First-principles data

[HISS] an O vacancy near the interface of amorphous Al2O3 on amorphous In3GaZn2O8, 1.4 Å into the amorphous In3GaZn2O8 from interface 2, at a site bonded to 1 Ga + 2 In + 1 Zn (remark: one site in one model; the glass itself may hold the carrier; not converged with the cell's size; a lower structure may be missing; the same calculation in HSE06 missed its lab check): transition level above valence band of amorphous In3GaZn2O8 (+2/0) = 2.77 eV
[HISS] O vacancy with added N near the amorphous HfO2/amorphous In3GaZn2O8 interface, distance from interface 1 into the amorphous In3GaZn2O8: 2.9 Å (remark: one site in one model; a metastable level in HSE06; the same calculation in HSE06 missed its lab check): transition level above valence band of amorphous In3GaZn2O8 (+2/+1) = 2.17 eV, transition level above valence band of amorphous In3GaZn2O8 (+1/0) = 2.11 eV, transition level above valence band of amorphous In3GaZn2O8 (0/-1) = 1.71 eV